Calculated properties

crystal  space group  functional  result
Au<sub>3</sub>NbSeTe<sub>3</sub>  R3m  DFT (PBEsol)  calculated min. direct gap 1.235 eV
WTiMo2Te8  Imm2  DFT-LDA  density of states within about 0.4 eV of the Fermi energy 0.449 states/eV per atom